fcc iridium (space group Fm-3m), (001) top surface, current along [110], single crystal with fully diffuse surfaces by r2SCAN + a Boltzmann size-effect model (remark: not checked against measurements) → square-wire resistivity at 295 K and 5 nm linewidth 10.3 μΩ cm, square-wire resistivity at 295 K and 10 nm linewidth 7.61 μΩ cm, square-wire resistivity at 295 K and 20 nm linewidth 6.15 μΩ cm
NiB (space group Cmcm), (100) top surface, current along [001], single crystal with fully diffuse surfaces by r2SCAN + a Boltzmann size-effect model (remark: not checked against measurements; its bulk resistivity comes from a calculation that missed its lab check) → square-wire resistivity at 295 K and 5 nm linewidth 27.9 μΩ cm, square-wire resistivity at 295 K and 10 nm linewidth 17.7 μΩ cm, square-wire resistivity at 295 K and 20 nm linewidth 12.6 μΩ cm
ScNi2In (space group Fm-3m), averaged over orientations, single crystal with fully diffuse surfaces by r2SCAN with spin–orbit coupling + a Boltzmann size-effect model (remark: not checked against measurements; its bulk resistivity comes from a calculation that missed its lab check) → square-wire resistivity at 295 K and 5 nm linewidth 34.1 μΩ cm, square-wire resistivity at 295 K and 10 nm linewidth 24.1 μΩ cm, square-wire resistivity at 295 K and 20 nm linewidth 19.3 μΩ cm, square-wire resistivity at 295 K and 50 nm linewidth 16.5 μΩ cm
intermetallic Li2AuIn (space group F-43m), (001) top surface, current along [110], single crystal with fully diffuse surfaces by r2SCAN + a Boltzmann size-effect model (remark: not checked against measurements; its bulk resistivity comes from a calculation that missed its lab check) → square-wire resistivity at 295 K and 5 nm linewidth 28.7 μΩ cm, square-wire resistivity at 295 K and 10 nm linewidth 18.5 μΩ cm, square-wire resistivity at 295 K and 20 nm linewidth 13.4 μΩ cm
intermetallic LiPtGa2 (space group Fm-3m), (111) top surface, current in that plane and perpendicular to [10-1], single crystal with fully diffuse surfaces by r2SCAN + a Boltzmann size-effect model (remark: not checked against measurements; its bulk resistivity comes from a calculation that missed its lab check) → square-wire resistivity at 295 K and 5 nm linewidth 31.9 μΩ cm, square-wire resistivity at 295 K and 10 nm linewidth 21.0 μΩ cm, square-wire resistivity at 295 K and 20 nm linewidth 15.6 μΩ cm
intermetallic CaAg (space group Cmcm), (010) top surface, current in that plane and perpendicular to [100], single crystal with fully diffuse surfaces by r2SCAN + a Boltzmann size-effect model (remark: not checked against measurements; its bulk resistivity comes from a calculation that missed its lab check) → square-wire resistivity at 295 K and 5 nm linewidth 21.1 μΩ cm, square-wire resistivity at 295 K and 10 nm linewidth 14.6 μΩ cm, square-wire resistivity at 295 K and 20 nm linewidth 11.1 μΩ cm
CsCl-type TiRe, (111) top surface, current in that plane and perpendicular to [10-1], single crystal with fully diffuse surfaces by r2SCAN + a Boltzmann size-effect model (remark: not checked against measurements; its bulk resistivity comes from a calculation that missed its lab check) → square-wire resistivity at 295 K and 5 nm linewidth 18.8 μΩ cm, square-wire resistivity at 295 K and 10 nm linewidth 12.7 μΩ cm, square-wire resistivity at 295 K and 20 nm linewidth 9.53 μΩ cm
NiCuSb2 (space group P-3m1), (0001) top surface, current along [11-20], single crystal with fully diffuse surfaces by r2SCAN + a Boltzmann size-effect model (remark: not checked against measurements; its bulk resistivity comes from a calculation that missed its lab check) → square-wire resistivity at 295 K and 5 nm linewidth 28.0 μΩ cm, square-wire resistivity at 295 K and 10 nm linewidth 17.9 μΩ cm, square-wire resistivity at 295 K and 20 nm linewidth 12.8 μΩ cm